At the r²SCAN level, β-Ga$_{2}$O$_{3}$ (space group C2/m) doped with 1.6×10²¹ cm⁻³ Ta (4.17% substitution on the Ga sublattice) (neutral dopant in a periodic supercell, site coordinated by 6 O, undoped r2SCAN lattice parameters, C$_{s}$ site symmetry, without SOC) (remark: not checked against measurements) shows a Fermi energy measured from the bottom of the conduction band in the dopant-free host with as many added electrons and a uniform neutralizing background of 1.364 eV.

At the TASK on r2SCAN geometries level, MgZnO2 (Pmc21) with H on 1.56% of the O sites (6.6×10²⁰ cm⁻³) (ordered alloy, periodic array of neutral dopants, site beside 2 Mg and 2 Zn, at the undoped r2SCAN lattice, site symmetry m, no spin-orbit coupling) (remark: not checked against measurements; another form is close in energy, and other methods may prefer it; the Fermi level is uncertain) shows a Fermi level position above the CBM of 0.548 eV.

At the HSE06 on r2SCAN geometries level, GaP:Se (F-43m, [Se] = 1.5×10²¹ cm⁻³, 6.25% of the P sublattice) (periodic dopants in charge state q = 0, undoped lattice parameters from r2SCAN, w/o SOC) (remark: not checked against measurements; the sampled k-points may miss some valleys) shows a Fermi level position above the CBM of 0.387 eV.

According to LAK on r2SCAN geometries, fluorine-doped cubic SrTiO$_{3}$ (space group Pm-3m), 1.23% O-site substitution, 6.2×10²⁰ cm⁻³ (periodic dopants in charge state q = 0, undoped lattice parameters from r2SCAN, w/o SOC) (remark: not checked against measurements; forms that distort the whole host were lower) has a rigid-band E$_{F}$ − E$_{CBM}$ of the pure host at equal electron concentration of 0.108 eV and a Fermi-level DOS of the undoped crystal in the rigid-band approximation (RBA) at the same electron density n of 9.5e+21 per eV per cm³.

According to LAK on r2SCAN geometries, tantalum-doped P6₃mc ZnO with 1.39% substitution on the zinc sublattice (5.9×10²⁰ dopant atoms/cm³) (neutral impurities periodically arranged on sites of 3m symmetry, undoped crystal's r2SCAN cell dimensions, no spin-orbit interaction) (remark: not checked against measurements; another form is close in energy, and other methods may prefer it) has a rigid-band E$_{F}$ − E$_{CBM}$ of the pure host at equal electron concentration of 0.835 eV and a Fermi-level DOS of the undoped crystal in the rigid-band approximation (RBA) at the same electron density n of 1.4e+21 per eV per cm³.

At the LAK on r2SCAN geometries level, sulfur-doped AlAs (F-43m) with a dopant concentration of 3.4×10²⁰ atoms/cm³ (1.56% of the arsenic replaced) (periodic dopants in charge state q = 0, undoped lattice parameters from r2SCAN, w/o SOC) (remark: not checked against measurements) shows a Fermi level position above the CBM of 0.194 eV.

At the TASK on r2SCAN geometries level, Zn$_{2}$SnO$_{4}$ (P$_{4122}$) with 12.5% of the Sn sites occupied by Sb (1.5×10²¹ cm⁻³) (periodic dopants in charge state q = 0, undoped lattice parameters from r2SCAN, w/o SOC) (remark: not checked against measurements; the Fermi level is uncertain) shows a Fermi level position above the CBM of 1.245 eV.

At the LAK on r2SCAN geometries level, F-doped Zn$_{2}$SnO$_{4}$ (P$_{4122}$) with 1.56% of the O sites substituted (7.7×10²⁰ cm⁻³) (neutral periodic dopants (3 Zn, 1 Sn neighbours), undoped r2SCAN lattice, 1 site symmetry, no spin-orbit) (remark: not checked against measurements; another form is close in energy, and other methods may prefer it) shows a Fermi level position above the CBM of 0.936 eV.